DFT results

## hcp Mg (P63/mmc)
DFT (PBEsol) results
mean density of states in a window of roughly ±0.2 eV centred on EF: 0.406 states/eV per atom
Fermi-surface average of vF: 9.208 10⁵ m/s
free-carrier plasma energy averaged over all directions: 7.739 eV
in-plane Drude plasma frequency: 7.631 eV
c-axis Drude plasma frequency: 7.951 eV
mean ρ0 × λ over crystal directions: 9.436 10⁻¹⁶ Ω m²

## monoclinic Cd2Pb2S3Te (Cm), -0.8% uniaxial deformation along [010]
hybrid DFT (HSE06) results
remark: without LO-TO splitting
highest phonon wavenumber at q = 0 (without LO–TO splitting): 241 1/cm

## BaTi2P2 (I4/mmm)
PBEsol+DMFT results
largest paramagnetic-state d-shell local moment at long times: 0.297 μ_B
max. instantaneous d moment: 1.639 μ_B
quasiparticle mass enhancement factor m*/mb: 1.254

## hexagonal Zn3Cu2La (P6/mmm)
SevenNet-l3i5 (machine-learned potential) results
single-crystal elastic constant C44: 31.47 GPa
isotropic Poisson ratio (VRH): 0.332
vL (polycrystal): 3.978 km/s
S-wave velocity of the polycrystalline material: 1.995 km/s
θD from the mean sound velocity: 257.6 K

## Li2MnSnSe4 (I-4), +3% biaxial strain in the (001) plane, other dimensions held
RS-DDH results
theoretical band-gap energy: 2.67 eV
lab value: unstrained Li2MnSnSe4 (orthorhombic): band gap = 2.03 eV

## trigonal Mg2STe (P3m1), +2.25% (0001) biaxial strain, out-of-plane dimension fixed
DFT (r2SCAN) results
total energy per atom referenced to zero strain: 8.739 meV per atom
average in-plane stress (tensile positive): 2.170 GPa

## hexagonal GaIn2YO6 (P-6m2)
DFT (PBEsol) results
polycrystalline shear modulus in the Voigt-Reuss-Hill approximation: 47.55 GPa
isotropic Young's modulus in the Voigt–Reuss–Hill (VRH) scheme: 129.5 GPa
single-crystal elastic constant C11: 228.0 GPa
single-crystal elastic constant C12: 162.8 GPa
single-crystal elastic constant C13: 101.8 GPa

## monoclinic TaNa3Se3S (Cm)
DFT (r2SCAN) results
electron effective mass: 1.10 m₀